Li2AuSb (F-43m) by r2SCAN → lattice constant a 6.544 Å, density 7.883 g/cm³, mean distance to the nearest neighbour 2.834 Å, mean distance from Au to its 8 nearest neighbours 2.834 Å; vs experiment: a = 6.441 Å (ordered Zintl phase)
tin antimonide (Pmna), (4,4) superlattice by r2SCAN (remark: doubtful: the k-mesh, or the interpolation on it, may be too coarse) → lattice constant a 5.887 Å, lattice constant b 24.39 Å, lattice constant c 3.166 Å
scheelite zirconium orthogermanate by r2SCAN → lattice constant a 4.879 Å, lattice constant c 10.59 Å, density 6.004 g/cm³, mean distance to the nearest neighbour 1.837 Å; vs experiment: a = 4.866, c = 10.55 Å (X-ray diffraction)
Zr2Mn2Co2SnPb (Pmn21), (2,2) superlattice by r2SCAN → lattice constant a 4.589 Å, lattice constant b 9.162 Å, lattice constant c 6.428 Å, mean distance from Pb to its 8 nearest neighbours 2.835 Å
LaRuGe (P4/nmm) by r2SCAN → lattice constant a 4.339 Å, lattice constant c 7.077 Å, density 7.793 g/cm³, mean distance to the nearest neighbour 2.703 Å, mean distance from Ru to its 4 nearest neighbours 2.518 Å
Nb5Mn (Cmmm) by r2SCAN → lattice constant a 4.638 Å, lattice constant b 13.49 Å, lattice constant c 3.209 Å, density 8.593 g/cm³, mean distance to the nearest neighbour 2.699 Å, mean distance from Nb to its 14 nearest neighbours 2.985 Å
Mo4Ir2PtAg (Pmm2) by r2SCAN → lattice constant a 2.753 Å, lattice constant b 4.475 Å, lattice constant c 9.829 Å, density 14.69 g/cm³, mean distance to the nearest neighbour 2.743 Å, mean distance from Mo to its 12 nearest neighbours 2.776 Å
LiPd2 (Fd-3m) by r2SCAN → lattice constant a 7.345 Å, density 7.368 g/cm³, mean distance to the nearest neighbour 2.746 Å, mean distance from Pd to its 6 nearest neighbours 2.597 Å
MgPbP2 (I-42d) by HSE06 → lattice constant a 5.952 Å, lattice constant c 11.84 Å, density 4.649 g/cm³, mean distance to the nearest neighbour 2.559 Å, mean distance from Mg to its 4 nearest neighbours 2.546 Å
Rh4Ni (I4/mmm) by r2SCAN → lattice constant a 2.680 Å, lattice constant c 18.31 Å, density 11.87 g/cm³, mean distance to the nearest neighbour 2.608 Å, mean distance from Ni to its 12 nearest neighbours 2.600 Å
Pb3SnSe2Te2 (Cm) by r2SCAN → lattice constant a 14.88 Å, lattice constant b 4.465 Å, lattice constant c 7.744 Å, density 7.548 g/cm³, mean distance to the nearest neighbour 3.026 Å, β of the conventional cell 99.36 °
Pd2In3 (P-3m1) by r2SCAN → lattice constant a 4.557 Å, lattice constant c 5.572 Å, density 9.235 g/cm³, mean distance to the nearest neighbour 2.757 Å, mean distance from Pd to its 11 nearest neighbours 2.892 Å; vs experiment: a = 4.535, c = 5.512 Å (D5_13)
Sb2S2Te, isolated sheet by HSE06+D3 → lattice constant a 3.994 Å, mean distance to the nearest neighbour 2.756 Å, height between the outermost atoms 6.875 Å
A15 Ta3Au by r2SCAN → lattice constant a 5.209 Å, density 17.39 g/cm³, mean distance to the nearest neighbour 2.681 Å, mean distance from Ta to its 14 nearest neighbours 3.027 Å; vs experiment: a = 5.224 Å (A15)
Ti2AlO (P63/mmc) by r2SCAN → lattice constant a 2.893 Å, lattice constant c 14.13 Å, density 4.499 g/cm³, mean distance to the nearest neighbour 2.290 Å, mean distance from Al to its 12 nearest neighbours 2.831 Å
HfSSe, isolated sheet, bilayer, one layer rotated by 180°, Se directly above S by r2SCAN+D3(BJ) → lattice constant a 3.685 Å, mean distance to the nearest neighbour 2.579 Å, height between the outermost atoms 9.606 Å, spacing of the two layers' centres 6.622 Å